Computed values

With r2SCAN, we obtain for an In atom (bonded to 5 O; to 6 O without the defect; 2.35 Å from the defect) at an O vacancy (charge +2; the missing O was bonded to 2 In and 1 Zn; nearest metals Zn at 2.2 Å, In at 2.3 Å, In at 2.7 Å, Zn at 3.2 Å and In at 3.3 Å) in a-InGaZnO (In:Ga:Zn = 5:1:3) (remark: not checked against measurements; a learned potential made the glass; without the cell's charged background, about 0.2 eV higher per unit of positive charge; with the core hole its sign may differ) an initial-state In 1s binding energy relative to the average for indium in the defect-free film of 0.34 eV and an initial-state In 1s core-level shift (CLS) from the same atom's binding energy in the pristine structure of 0.58 eV.
Calculations on an O atom (bonded to 2 In and 2 Ga at 1.91 to 2.26 Å) in a-InGaZnO (In:Ga:Zn = 2:2:1) (pristine structure from quench run 3) with r2SCAN (remark: such values missed their lab check; a learned potential made the glass) yield a ¹⁷O NMR quadrupolar coupling parameter C_Q of -2.41 MHz and a quadrupolar asymmetry parameter ηQ of 0.26.
With transition-state theory on r2SCAN+rVV10, we obtain for the etch step *AlCl + *Cl → AlCl2(g) (the Al is an adatom, and takes Cl from the terrace) on (110) NiAl with 4.3 Cl nm⁻² on its terrace (A = 0.92 nm² per surface cell) (remark: not checked against measurements; a higher saddle may lie on the way; the products lie above the transition state) a log10 of the barrier-crossing rate constant in s⁻¹ at 25 °C of 10.3, a log10 of the barrier-crossing rate constant in s⁻¹ at 250 °C of 11.2 and a log10 of the barrier-crossing rate constant in s⁻¹ at 600 °C of 11.8.
With rev-vdW-DF2, we obtain for an adlayer of atomic P on Mo(110) (1.12 nm² cell) an average formation energy per adsorbate at a coverage of 14.3 nm⁻², relative to gas-phase PH3 and H2 of -1.37 eV and an average formation energy per adsorbate at a coverage of 15.2 nm⁻², relative to gas-phase PH3 and H2 of -1.26 eV.
With LAK on r2SCAN geometries, we obtain for an O atom (bonded to 3 Ga; 3.29 Å from the defect) at an O vacancy (charge +2; the missing O was bonded to 2 Ga; nearest metals Ga at 2.4 Å, Ga at 2.7 Å, Ga at 3.0 Å, Ga at 3.3 Å and Ga at 3.5 Å) in amorphous Ga2O3 (a-Ga2O3) (remark: such values missed their lab check; a learned potential made the glass) a ¹⁷O NMR quadrupolar coupling parameter C_Q of 5.37 MHz.
Calculations on C on In's site in wurtzite InN [P63mc] with DD-RSH-CAM + a hydrogenic model with r2SCAN's band mass (remark: an unsure finite-size correction; this method missed its lab check) yield an E(+/0) - E_VBM of 0.68 eV and an E_CBM - E(+/0) of 0.00 eV.
Calculations on a full inhibitor layer of butanoic acid (bound by nPrCOOH + NH2* → C4H7O2* + NH3) on amorphous Si3N4 with 4.3 NH2 and 4.3 NH per nm² (1.16 nm² cell, 4.3 molecules per nm²) with r2SCAN+rVV10 (remark: one patch of a glass that a learned potential made; the slab has a lower form) yield a HOMO level of the slab relative to vacuum of -5.12 eV and an energy of the slab's lowest empty electronic level with the vacuum level at zero of -1.17 eV.
Calculations on an O atom (bonded to 1 In, 1 Ga and 2 Zn; 3.44 Å from the defect) at interstitial H (charge -1; as a hydroxyl; nearest metals Zn at 2.4 Å, Ga at 2.5 Å, Zn at 3.0 Å, In at 3.2 Å and Ga at 3.3 Å) in a-InGaZnO (In:Ga:Zn = 4:2:3) with LAK on r2SCAN geometries (remark: such values missed their lab check; a learned potential made the glass; it may ionize in a larger cell; metals trap two of the electrons, and in HSE06 such forms are almost never as stable as charge +1; includes a lasting rearrangement of the glass) yield a ¹⁷O NMR quadrupolar coupling parameter C_Q of 2.72 MHz.
With LAK on r2SCAN geometries, we obtain for an O atom (bonded to 2 In, 1 Ga and 1 Zn at 1.87 to 2.39 Å) in amorphous InGaZnO4 of low density (5.24 g/cm³) (defect-free, quenched sample 6) (remark: such values missed their lab check; a learned potential made the glass) a ¹⁷O NMR quadrupolar coupling parameter C_Q of -3.48 MHz.
With rev-vdW-DF2, we obtain for the Al(CH3)3Cl/Co(0001) adsorption system (remark: a bond is so stretched that an adsorbate may be little more than its pieces; some starts fell apart, so it may be short-lived) a minimum adsorbate–surface Al–Co distance of 2.38 angstrom, a minimum adsorbate–surface C–Co distance of 2.11 angstrom, a minimum adsorbate–surface H–Co distance of 1.79 angstrom, a minimum adsorbate–surface Cl–Co distance of 2.49 angstrom, a longest C-H bond length in the adsorbate of 1.16 angstrom and an Al-C bond length of the adsorbed species of 1.97 angstrom.
With ωB97M-V//r2SCAN+rVV10, we obtain for the ligand transfer F* + AlCl(CH3)2 → CH3* + AlFCl(CH3), which hands CH3 to a top Hf atom (originally bonded to 6 F) on non-crystalline HfOF2 (A = 1.39 nm² per surface cell) (remark: r2SCAN+rVV10 missed its lab check on barriers; a higher saddle may lie on the way; a lower path may exist; one site of one small amorphous model; the barrier may be largely the molecule's release from another site) an activation energy Ea, referenced to the adsorbed state of 1.24 eV, an ETS relative to the separated reactants of -0.78 eV, a reverse barrier height referenced to the adsorbed products of 1.41 eV and an overall activation energy with desorption included, taken as the largest climb from any state to a later one of 2.55 eV.
Calculations on Y substituting for Hf at a (011)-oriented head-to-tail 90° domain wall in ferroelectric orthorhombic Hf0.5Zr0.5O2 (Pca21) (a twin that exchanges b and c, by the operation (a,c,b), cations ordered in planes that alternate along a, charge -1, defect at (0, 0, 0) of the non-polar parent's cell, one defect per 75 Å² of wall) with HSE06 on r2SCAN+rVV10 geometries (remark: not checked against measurements; the periodic cell distorts the wall's potential step; uncorrected for its images' field, which can attract the wall) yield an abs(ΔE) between the two domains of 0.000 eV.
Calculations on an isolated pair of neutral He and Na atoms (lowest electronic state found, head-on collision, by centre-of-mass energy) with scalar-relativistic ωB97M-V (remark: not checked against measurements) yield an apsis of the collision at 1 eV of 1.590 angstrom, an apsis of the collision at 3 eV of 1.293 angstrom, an apsis of the collision at 10 eV of 1.008 angstrom, an apsis of the collision at 30 eV of 0.754 angstrom, an apsis of the collision at 100 eV of 0.4535 angstrom and an apsis of the collision at 300 eV of 0.2724 angstrom.
Calculations on an interstitial hydrogen atom (H_{i}) in antiferrodistortive strontium titanium oxide (charge +1, atom: O with 1 H at 0.97 Å, 2 Ti at 2.11 Å and 4 Sr at 2.65 to 3.03 Å, 1.0 Å from the defect) with r2SCAN yield a QTAIM atomic charge of O in the ground state of -1.36 e and a Bader charge difference Δq of O (defective minus pristine crystal) of -0.05 e.
With ωB97M-V/SMD//B3LYP-D4, we obtain for the second transition state in the aqueous cleavage of the Si-O bond of Si(OH)2F-OSiH3 (a cluster model of SiO2) by H2PO4⁻ (3 further explicit waters, etchant at 1 mol/L, associative path; at this point: H transfer) a WBI of the Si–O bond to the leaving group of 0.40, an intrinsic atomic orbital partial charge on the central silicon atom of 1.92 e and an IAO-derived partial atomic charge on the O being displaced of -0.91 e.
Calculations on Heusler InAu2Y [Fm-3m] with r2SCAN + Boltzmann transport with electron-phonon scattering (remark: this method missed its lab check; the phonons aren't converged) yield a resistivity due to electron-phonon scattering at 295 K of 21.2 μΩ-cm and an EMFP at 295 K (ρλ product / phonon-limited resistivity) of 5.48 nm.
With ωB97M-V//ωB97X-D3(BJ), we obtain for the gas-phase dissociative electron attachment e⁻ + SeHMe → SeH + CH3⁻ (remark: not checked against measurements) a minimum energy thermochemically required for the reaction at 0 K of 2.57 eV.
With LAK + a wind-force scattering model, we obtain for the jump of one host Cu atom into a neighboring Cu vacancy in Cu3Al [Pmmn] (2.56 Å jump with fractional vector 0, 0.5, 0, from the 4e Cu site to an equivalent one, with the a axis shorter than b) (remark: the same calculation in r2SCAN missed its lab check) a K (= Z*w·ρ, j ∥ jump direction, negative along the electron flow) of -122 μΩ-cm.
Calculations on one NH3 molecule in amorphous SiBCN containing 8 atomic percent hydrogen (modeled as Si28B24N54C8H10) (min.-energy site, 1 cell, d(center–nearest atom) = 1.95 Å in pristine glass, min. contact d(N···B) = 1.61 Å) with r2SCAN on r2SCAN+rVV10 geometries (remark: not checked against measurements; the glass is a bond-switching model; for the intact gas, which may also react with the glass) yield a ΔE_sol (free gas → dissolved state, negative if exothermic) of -0.77 eV.
With detailed balance with unit sticking on r2SCAN+rVV10//rev-vdW-DF2, we obtain for the 1,3-c-C6H8 adsorbate on Ni(111) (chd: 1,3-cyclohexadiene) (remark: the same calculation in rev-vdW-DF2 missed its lab check on binding energies) a log10 k_des(200 °C) in s⁻¹ of -3.0, a log10 k_des(300 °C) in s⁻¹ of 0.6 and a log10 k_des(400 °C) in s⁻¹ of 3.1.
Calculations on a shorted capacitor of tetragonal (P4mm) KNbO3 (001) between Au(001) electrodes (17 cation planes thick, ending in KO, fcc Au strained to fit the film, abrupt single-domain model, at the interface that the polarization points toward) with r2SCAN+rVV10 (remark: not checked against measurements) yield a number of contacts per unit area between film K and electrode Au atoms of 31.7 per nm², a minimum d(K–Au) across the interface (film K, electrode Au) of 2.97 angstrom and a mean interfacial bond length between film K and electrode Au of 3.65 angstrom.
With r2SCAN, we obtain for 12.5 cat.% Gd + 6.25 cat.% Ge co-doped tetragonal HfO2 (P42/nmc) with compensating O vacancies on 3.12% of O sites (no applied stress, one SQS realization with cell contents Hf26Gd4Ge2O62) (remark: not checked against measurements; the tetragonal cell is distorted, and is tetragonal only on average) a tr(ε∞)/3 of 4.60.
Calculations on the gas-phase dissociative ionization e⁻ + ZnCl(NEt2) → ZnCl⁺ + NEt2 + 2 e⁻ with r2SCAN-D4//ωB97X-D3(BJ) (remark: not checked against measurements) yield a minimum energy thermochemically required for the reaction at 0 K of 11.92 eV.
Calculations on GeBr4/α-cristobalite SiO2(101), single-silanol density 4.9 nm⁻² (undissociated, 0.61 molecules/nm²) with RPBE-D3//r2SCAN+rVV10 (remark: the same calculation in r2SCAN+rVV10 missed its lab check) yield an adsorption energy E_ads (negative = exothermic) of -0.48 eV.